Computed values

crystal	space group	system	method	remark	result
amorphous In-Ga oxide (In:Ga = 1:2)	-	O atom (bonded to 2 In and 1 Ga; 3.78 Å from the defect) at interstitial H (charge -1; as a hydroxyl; nearest metals Ga at 2.5 Å, Ga at 2.6 Å, In at 2.6 Å, Ga at 2.8 Å and In at 2.8 Å)	r2SCAN	such values missed their lab check; a learned potential made the glass; metals trap two of the electrons, and in HSE06 such forms are almost never as stable as charge +1; includes a lasting rearrangement of the glass	¹⁷O quadrupole coupling C_Q (eQV_zz/h) 6.01 MHz; electric-field-gradient (EFG) asymmetry η 0.34
amorphous In-Ga-Zn oxide (In:Ga:Zn = 1:1:4)	-	O atom (bonded to 2 In and 2 Zn; 3.98 Å from the defect) at an O vacancy (charge +2; the missing O was bonded to 1 In, 1 Ga and 2 Zn; nearest metals Zn at 2.1 Å, Zn at 2.3 Å, Ga at 2.3 Å, In at 2.6 Å and Ga at 2.9 Å)	r2SCAN	such values missed their lab check; a learned potential made the glass	¹⁷O quadrupole coupling C_Q (eQV_zz/h) 2.63 MHz; electric-field-gradient (EFG) asymmetry η 0.78
wurtzite-phase AlN(0001) layer between two tungsten (110) contacts held at the same potential	-	8 cation planes thick, bcc W strained to fit the film, abrupt single-domain model, polarized from bottom to top, with one N vacancy in the outermost layer at the top interface, one per 42 Å², neutral cell	r2SCAN+rVV10	not checked against measurements	uncorrected vacancy formation energy referenced to N$_{2}$ at 0 K 3.95 eV; electrons transferred from defect to bottom-electrode atoms (Bader) 0.01; Bader electron transfer from the defect to the top electrode atoms 0.29
gas-phase proton-transfer reaction Zn(C$_{2}$H$_{5}$)(NH$_{2}$) + NH$_{3}$ → Zn(NH$_{2}$)$_{2}$ + C$_{2}$H$_{6}$	-	-	transition-state theory with Eckart tunneling on ωB97M-V//ωB97X-D3(BJ)	this method missed its lab check on rates	log10 of the per-collision reaction probability at 100 °C in the high-pressure limit -18.9; log10 of the per-collision reaction probability at 200 °C in the high-pressure limit -16.0; log10 of the per-collision reaction probability at 300 °C in the high-pressure limit -14.0; log10 of the per-collision reaction probability at 400 °C in the high-pressure limit -12.6
gaseous TiCl4(AsH3)⁻	-	doublet, in loosely held pieces, anion of: (arsine)tetrachlorotitanium	ωB97X-D3(BJ)	-	zero-point energy 0.769 eV
reaction Pt(CH3)3(Cp)* → Pt(CH3)2(Cp)* + CH3* on Si-terminated PtSi(011) (axes b < a < c) precovered with 15.8 Si per nm²	-	1.58 nm² cell	harmonic transition-state theory on r2SCAN+rVV10//rev-vdW-DF2	the same calculation in rev-vdW-DF2 missed its lab check on clean surfaces' barriers; the surface itself rearranges; the search may have missed a lower arrangement of the layer; may be too fast, as any rise to the separated fragments isn't counted	log10 of the rate constant of the forward reaction in s⁻¹ at 200 °C 4.1; log10 of the rate constant of the forward reaction in s⁻¹ at 300 °C 5.7; log10 of the rate constant of the forward reaction in s⁻¹ at 400 °C 6.8; log10 of the reactive sticking probability at 300 °C -6.8
amorphous Si$_{3}$N$_{4}$ surface terminated with 4.3 NH$_{2}$ and 4.3 NH per nm²	-	etch step (*N)3SiF + HCl(g) → (*N)2SiClF + *NH (HCl breaking the Si-N back bond), at the Si that starts bonded to F at 1.61, N at 1.74, N at 1.74 and N at 1.75 Å, whose 1.74 Å bond breaks, 1.16 nm² cell	HSE06-D3(BJ)//r2SCAN+rVV10 with a ωB97M-V cluster correction	r2SCAN+rVV10 missed its lab check on barriers; a higher saddle may lie on the way; its edge-sharing tetrahedra may be unusually reactive; one patch of a glass that a learned potential made; one site of one small amorphous model; the saddle covers only a later part of the step; the surface is metastable, as it has a lower form	transition-state energy relative to the separated reactants 1.32 eV
α-phase Ga$_{2}$O$_{3}$ (space group R-3c) with 6.25% of the Ga atoms replaced by Hf (2.6×10²¹ cm⁻³)	-	periodic array of neutral dopants, at the undoped r2SCAN lattice, no spin-orbit coupling	r2SCAN	not checked against measurements	number of conduction-band electrons per donor 1
amorphous ternary oxide containing gallium and zinc in a mole ratio of 2 to 1	-	O atom (bonded to 2 Ga and 1 Zn; to 3 Ga without the defect; 1.82 Å from the defect) at an O vacancy (charge +2; the missing O was bonded to 2 Ga and 1 Zn; nearest metals Zn at 1.8 Å, Ga at 2.1 Å, Ga at 2.6 Å, Zn at 3.0 Å and Ga at 3.3 Å)	LAK on r2SCAN geometries	such values missed their lab check; a learned potential made the glass	¹⁷O quadrupole coupling C_Q (eQV_zz/h) 5.08 MHz
zinc monoselenide	-	barium incorporated on the zinc sublattice (Ba$_\text{Zn}$), in the growth that favours it most, with chemical potentials relative to the elements of -3.07 eV for Ba and 0 eV for Zn	r2SCAN with HSE06 band edges	not converged with the cell's size; not checked against measurements	defect formation energy of the +2 charge state for E$_{F}$ at the valence band edge 2.04 eV; defect formation energy of the 0 charge state for E$_{F}$ at the valence band edge 2.38 eV; defect formation energy at mid-gap 2.38 eV
2H-WSe2	P63/mmc	N on Se's site next to N on Se's site, 2H polytype, at the measured lattice, charge 0, Cs symmetry, atom: one of the defect's two N, with 3 W as neighbours	r2SCAN	-	ω$_{E}$ (stiffest axis, all other atoms clamped) 580 cm⁻¹; Einstein wavenumber along the intermediate principal axis (all other atoms fixed) 567 cm⁻¹; Einstein wavenumber along the softest principal axis (all other atoms fixed) 542 cm⁻¹
4H-carborundum	-	mercury incorporated on the silicon sublattice (Hg$_\text{Si}$), 4H polytype, charge -1, spin 1/2, on the hexagonal site of Si, about C1 symmetry, nucleus: Hg with 4 C at 2.15 to 2.22 Å, part of the defect, 2.22 Å from the atom with the most spin	r2SCAN on HSE06 geometries	-	net spin within the atom's Voronoi cell 0.106 electrons
bilayer of a-HfO$_{2}$ on top of a-InGaZn$_{4}$O$_{7}$	-	Zn atom (bonded to 3 O at 1.95 to 2.10 Å and 2 F at 2.07 to 2.17 Å; bonded to the added F; 1.1 Å into the amorphous InGaZn4O7 from the interface) at an O vacancy with added 2 F (charge 0; 1.3 Å into the amorphous InGaZn4O7 from the interface) in a stack	HSE06	one small model of the interface	zinc partial atomic charge (IAO scheme, ground state) 1.53 e
N migration (inward) at ScSi(010) (Sc termination)	-	axes c < a < b, the most weakly bound atom of an adsorbed layer of 10.3 N atoms/nm² (6 per cell), with the others left on the surface, from its most stable site on the surface to that up to 2.15 Å deep	RPBE on rescaled rev-vdW-DF2 geometries	not checked against measurements	energy barrier for the entire pathway, neglecting zero-point vibrational energy 1.57 eV
amorphous ternary oxide containing indium and gallium in a mole ratio of 1 to 5	-	Ga atom (bonded to 5 O; 3.54 Å from the defect) at interstitial H (charge -1; as a hydroxyl; nearest metals Ga at 2.4 Å, Ga at 2.7 Å, In at 2.7 Å, Ga at 2.8 Å and In at 3.2 Å)	LAK on r2SCAN geometries	such values missed their lab check; a learned potential made the glass; it may ionize in a larger cell; metals trap two of the electrons, and in HSE06 such forms are almost never as stable as charge +1	⁷¹Ga quadrupolar coupling constant C_Q 8.0 MHz
amorphous 1:4:1 indium-gallium-zinc oxide	-	O atom (bonded to 2 Ga and 1 Zn; 3.94 Å from the defect) at an O vacancy (charge 0; the missing O was bonded to 1 In and 2 Ga; nearest metals In at 1.2 Å, Ga at 1.6 Å, Ga at 3.2 Å, Ga at 3.3 Å and Ga at 3.4 Å)	HSE06 on r2SCAN geometries	such values missed their lab check; a learned potential made the glass; includes a lasting rearrangement of the glass	¹⁷O quadrupole coupling C_Q (eQV_zz/h) -5.52 MHz